| compound | symmetry | method | ΔHf [eV per atom] |
|---|---|---|---|
| zinc gallate | R-3 | r2SCAN | -2.0 |
| InGeSe | R-3m | r2SCAN | -0.5 |
| SnGa4Sb2Te | I-4 | r2SCAN | -0.2 |
| Hf7BaAsO16 | P1 | r²SCAN0 | -3.5 |